Within r²SCAN, WRh2Pd4 [C2/m] is found to have an unscreened plasma frequency of 3.89 eV, a Fermi-surface rms average of v_F of 3.58 ×10⁵ m/s, an interconnect figure of merit ρλ of 12.8 ×10⁻¹⁶ Ω m², a lowest free-carrier plasma energy of 3.68 eV, a plasma frequency along the direction where it is highest of 4.03 eV and a best-axis ρλ of 12.6 ×10⁻¹⁶ Ω m².

Within r²SCAN, Ca2Ni [Cmcm] is found to have an unscreened plasma frequency of 2.43 eV, a Fermi-surface rms average of v_F of 3.28 ×10⁵ m/s, an interconnect figure of merit ρλ of 29.8 ×10⁻¹⁶ Ω m², a lowest free-carrier plasma energy of 2.25 eV, a plasma frequency along the direction where it is highest of 2.68 eV and a best-axis ρλ of 22.4 ×10⁻¹⁶ Ω m².

Within r²SCAN, Y5Bi [Cmmm] is found to have an unscreened plasma frequency of 2.54 eV, a Fermi-surface rms average of v_F of 3.02 ×10⁵ m/s, an interconnect figure of merit ρλ of 24.4 ×10⁻¹⁶ Ω m², a lowest free-carrier plasma energy of 2.35 eV, a plasma frequency along the direction where it is highest of 2.83 eV and a best-axis ρλ of 19.5 ×10⁻¹⁶ Ω m².

Within r²SCAN, TiIr3Zn2 [Cmmm] is found to have an unscreened plasma frequency of 4.68 eV, a Fermi-surface rms average of v_F of 8.03 ×10⁵ m/s, an interconnect figure of merit ρλ of 18.5 ×10⁻¹⁶ Ω m², a lowest free-carrier plasma energy of 4.34 eV, a plasma frequency along the direction where it is highest of 5.03 eV and a best-axis ρλ of 16.3 ×10⁻¹⁶ Ω m².

Within r²SCAN, CaPt4Bi [F-43m] is found to have an unscreened plasma frequency of 3.10 eV, a Fermi-surface rms average of v_F of 2.80 ×10⁵ m/s and an interconnect figure of merit ρλ of 16.9 ×10⁻¹⁶ Ω m².

Within r2SCAN+rVV10, MgSb [Pnma] is found to have an unscreened plasma frequency of 5.57 eV, a Fermi-surface rms average of v_F of 13.5 ×10⁵ m/s, an interconnect figure of merit ρλ of 23.1 ×10⁻¹⁶ Ω m², a lowest free-carrier plasma energy of 0.89 eV, a plasma frequency along the direction where it is highest of 9.06 eV and a best-axis ρλ of 9.77 ×10⁻¹⁶ Ω m².

NaAg2PtBr8 [P2/m] was studied in r2SCAN+rVV10, where its unscreened plasma frequency equals 1.33 eV, its Fermi-surface rms average of v_F equals 2.29 ×10⁵ m/s, its interconnect figure of merit ρλ equals 68.2 ×10⁻¹⁶ Ω m², its lowest free-carrier plasma energy equals 0.47 eV, its plasma frequency along the direction where it is highest equals 2.11 eV and its best-axis ρλ equals 28.6 ×10⁻¹⁶ Ω m².

Within r²SCAN, Ca11Pd4In9 [Cmmm] is found to have an unscreened plasma frequency of 3.24 eV, a Fermi-surface rms average of v_F of 4.25 ×10⁵ m/s, an interconnect figure of merit ρλ of 21.8 ×10⁻¹⁶ Ω m², a lowest free-carrier plasma energy of 2.34 eV, a plasma frequency along the direction where it is highest of 4.12 eV and a best-axis ρλ of 16.3 ×10⁻¹⁶ Ω m².

Within r²SCAN, BaPdGe2 [R-3m] is found to have an unscreened plasma frequency of 3.91 eV, a Fermi-surface rms average of v_F of 6.43 ×10⁵ m/s, an interconnect figure of merit ρλ of 22.0 ×10⁻¹⁶ Ω m², a lowest free-carrier plasma energy of 2.75 eV, a plasma frequency along the direction where it is highest of 4.37 eV and a best-axis ρλ of 17.8 ×10⁻¹⁶ Ω m².

V5MnRu2 [I4/mmm] was studied in r²SCAN, where its unscreened plasma frequency equals 4.27 eV, its Fermi-surface rms average of v_F equals 3.93 ×10⁵ m/s, its interconnect figure of merit ρλ equals 12.1 ×10⁻¹⁶ Ω m², its lowest free-carrier plasma energy equals 3.93 eV, its plasma frequency along the direction where it is highest equals 4.43 eV and its best-axis ρλ equals 11.5 ×10⁻¹⁶ Ω m².

Within r²SCAN, Ni2Pd8Ag [C2/m] is found to have an unscreened plasma frequency of 4.35 eV, a Fermi-surface rms average of v_F of 3.91 ×10⁵ m/s, an interconnect figure of merit ρλ of 13.7 ×10⁻¹⁶ Ω m², a lowest free-carrier plasma energy of 4.17 eV, a plasma frequency along the direction where it is highest of 4.58 eV and a best-axis ρλ of 12.9 ×10⁻¹⁶ Ω m².

Hf3Fe8In [R3m] was studied in r²SCAN, where its unscreened plasma frequency equals 2.77 eV, its Fermi-surface rms average of v_F equals 2.58 ×10⁵ m/s, its interconnect figure of merit ρλ equals 20.2 ×10⁻¹⁶ Ω m², its lowest free-carrier plasma energy equals 2.76 eV, its plasma frequency along the direction where it is highest equals 2.77 eV and its best-axis ρλ equals 19.7 ×10⁻¹⁶ Ω m².

Within r²SCAN, PdTi4S8 [C2/m] is found to have an unscreened plasma frequency of 1.67 eV, a Fermi-surface rms average of v_F of 3.16 ×10⁵ m/s, an interconnect figure of merit ρλ of 59.5 ×10⁻¹⁶ Ω m², a lowest free-carrier plasma energy of 1.27 eV, a plasma frequency along the direction where it is highest of 2.07 eV and a best-axis ρλ of 40.2 ×10⁻¹⁶ Ω m².

Within r²SCAN, Mg14NiGa [Amm2] is found to have an unscreened plasma frequency of 4.90 eV, a Fermi-surface rms average of v_F of 7.30 ×10⁵ m/s, an interconnect figure of merit ρλ of 16.0 ×10⁻¹⁶ Ω m², a lowest free-carrier plasma energy of 4.82 eV, a plasma frequency along the direction where it is highest of 4.95 eV and a best-axis ρλ of 15.6 ×10⁻¹⁶ Ω m².

Within r²SCAN, LaIrGeN [P4/nmm] is found to have an unscreened plasma frequency of 3.44 eV, a Fermi-surface rms average of v_F of 5.41 ×10⁵ m/s, an interconnect figure of merit ρλ of 23.0 ×10⁻¹⁶ Ω m², a lowest free-carrier plasma energy of 3.36 eV, a plasma frequency along the direction where it is highest of 3.48 eV and a best-axis ρλ of 21.9 ×10⁻¹⁶ Ω m².

Zr4IrCu [I422] was studied in r²SCAN, where its unscreened plasma frequency equals 2.55 eV, its Fermi-surface rms average of v_F equals 2.14 ×10⁵ m/s, its interconnect figure of merit ρλ equals 18.2 ×10⁻¹⁶ Ω m², its lowest free-carrier plasma energy equals 2.41 eV, its plasma frequency along the direction where it is highest equals 2.81 eV and its best-axis ρλ equals 15.9 ×10⁻¹⁶ Ω m².

Within r²SCAN, Mn2NiSi [I-4m2] is found to have an unscreened plasma frequency of 2.90 eV, a Fermi-surface rms average of v_F of 2.93 ×10⁵ m/s, an interconnect figure of merit ρλ of 18.9 ×10⁻¹⁶ Ω m², a lowest free-carrier plasma energy of 2.72 eV, a plasma frequency along the direction where it is highest of 2.98 eV and a best-axis ρλ of 17.7 ×10⁻¹⁶ Ω m².

Cs4KMg3F12 [Im-3m] was studied in r²SCAN, where its unscreened plasma frequency equals 0.56 eV, its Fermi-surface rms average of v_F equals 0.40 ×10⁵ m/s, its interconnect figure of merit ρλ equals 70.7 ×10⁻¹⁶ Ω m² and its spin polarization of the current equals -100 %.

Within r²SCAN, ScCuSi [P63mc] is found to have an unscreened plasma frequency of 1.83 eV, a Fermi-surface rms average of v_F of 4.01 ×10⁵ m/s, an interconnect figure of merit ρλ of 65.9 ×10⁻¹⁶ Ω m², a lowest free-carrier plasma energy of 1.18 eV, a plasma frequency along the direction where it is highest of 2.08 eV and a best-axis ρλ of 52.5 ×10⁻¹⁶ Ω m².

Zr5Zn2Bi [I4/mcm] was studied in r²SCAN, where its unscreened plasma frequency equals 2.05 eV, its Fermi-surface rms average of v_F equals 2.40 ×10⁵ m/s, its interconnect figure of merit ρλ equals 31.1 ×10⁻¹⁶ Ω m², its lowest free-carrier plasma energy equals 1.99 eV, its plasma frequency along the direction where it is highest equals 2.16 eV and its best-axis ρλ equals 29.0 ×10⁻¹⁶ Ω m².

Within r²SCAN, ZrNi4Ga3 [R-3m] is found to have an unscreened plasma frequency of 4.92 eV, a Fermi-surface rms average of v_F of 4.39 ×10⁵ m/s, an interconnect figure of merit ρλ of 9.87 ×10⁻¹⁶ Ω m², a lowest free-carrier plasma energy of 4.37 eV, a plasma frequency along the direction where it is highest of 5.18 eV and a best-axis ρλ of 9.17 ×10⁻¹⁶ Ω m².

TiNiPdPt [I-4m2] was studied in r²SCAN, where its unscreened plasma frequency equals 3.83 eV, its Fermi-surface rms average of v_F equals 3.73 ×10⁵ m/s, its interconnect figure of merit ρλ equals 14.7 ×10⁻¹⁶ Ω m², its lowest free-carrier plasma energy equals 3.56 eV, its plasma frequency along the direction where it is highest equals 4.31 eV and its best-axis ρλ equals 13.5 ×10⁻¹⁶ Ω m².

Within r²SCAN, YAu2 [Cmcm] is found to have an unscreened plasma frequency of 4.57 eV, a Fermi-surface rms average of v_F of 5.74 ×10⁵ m/s, an interconnect figure of merit ρλ of 15.6 ×10⁻¹⁶ Ω m², a lowest free-carrier plasma energy of 3.65 eV, a plasma frequency along the direction where it is highest of 5.27 eV and a best-axis ρλ of 12.6 ×10⁻¹⁶ Ω m².

Within r2SCAN+rVV10, LaPtTe [C2/m] is found to have an unscreened plasma frequency of 0.45 eV, a Fermi-surface rms average of v_F of 2.62 ×10⁵ m/s, an interconnect figure of merit ρλ of 663 ×10⁻¹⁶ Ω m², a lowest free-carrier plasma energy of 0.38 eV, a plasma frequency along the direction where it is highest of 0.50 eV and a best-axis ρλ of 566 ×10⁻¹⁶ Ω m².

Within r²SCAN, BaNiSi2 [Pmmn] is found to have an unscreened plasma frequency of 3.70 eV, a Fermi-surface rms average of v_F of 5.32 ×10⁵ m/s, an interconnect figure of merit ρλ of 20.3 ×10⁻¹⁶ Ω m², a lowest free-carrier plasma energy of 1.04 eV, a plasma frequency along the direction where it is highest of 4.75 eV and a best-axis ρλ of 12.4 ×10⁻¹⁶ Ω m².

Within r²SCAN, Y2Pt4InSn3 [P-4m2] is found to have an unscreened plasma frequency of 4.72 eV, a Fermi-surface rms average of v_F of 6.22 ×10⁵ m/s, an interconnect figure of merit ρλ of 14.3 ×10⁻¹⁶ Ω m², a lowest free-carrier plasma energy of 3.92 eV, a plasma frequency along the direction where it is highest of 5.08 eV and a best-axis ρλ of 12.4 ×10⁻¹⁶ Ω m².

Within r²SCAN, Mn2Co2Al7 [C2/m] is found to have an unscreened plasma frequency of 1.77 eV, a Fermi-surface rms average of v_F of 2.64 ×10⁵ m/s, an interconnect figure of merit ρλ of 43.9 ×10⁻¹⁶ Ω m², a lowest free-carrier plasma energy of 1.59 eV, a plasma frequency along the direction where it is highest of 1.91 eV and a best-axis ρλ of 36.4 ×10⁻¹⁶ Ω m².

Cu2InSe2S [Cc] was studied in r²SCAN, where its unscreened plasma frequency equals 2.55 eV, its Fermi-surface rms average of v_F equals 3.38 ×10⁵ m/s, its interconnect figure of merit ρλ equals 27.5 ×10⁻¹⁶ Ω m², its lowest free-carrier plasma energy equals 2.27 eV, its plasma frequency along the direction where it is highest equals 2.98 eV and its best-axis ρλ equals 20.4 ×10⁻¹⁶ Ω m².

VNi2B4 [Immm] was studied in r²SCAN, where its unscreened plasma frequency equals 3.64 eV, its Fermi-surface rms average of v_F equals 2.79 ×10⁵ m/s, its interconnect figure of merit ρλ equals 11.9 ×10⁻¹⁶ Ω m², its lowest free-carrier plasma energy equals 2.50 eV, its plasma frequency along the direction where it is highest equals 4.56 eV and its best-axis ρλ equals 7.29 ×10⁻¹⁶ Ω m².

Within r2SCAN+rVV10, SrPtSb2 [Cmcm] is found to have an unscreened plasma frequency of 4.29 eV, a Fermi-surface rms average of v_F of 7.97 ×10⁵ m/s, an interconnect figure of merit ρλ of 22.6 ×10⁻¹⁶ Ω m², a lowest free-carrier plasma energy of 2.54 eV, a plasma frequency along the direction where it is highest of 5.49 eV and a best-axis ρλ of 15.2 ×10⁻¹⁶ Ω m².

Within r²SCAN, CaPdAgIn [F-43m] is found to have an unscreened plasma frequency of 6.73 eV, a Fermi-surface rms average of v_F of 9.35 ×10⁵ m/s and an interconnect figure of merit ρλ of 10.4 ×10⁻¹⁶ Ω m².

Within r²SCAN, EuIrSi3 [I4mm] is found to have an unscreened plasma frequency of 3.02 eV, a Fermi-surface rms average of v_F of 3.80 ×10⁵ m/s, an interconnect figure of merit ρλ of 21.6 ×10⁻¹⁶ Ω m², a lowest free-carrier plasma energy of 2.42 eV, a plasma frequency along the direction where it is highest of 3.29 eV and a best-axis ρλ of 18.7 ×10⁻¹⁶ Ω m².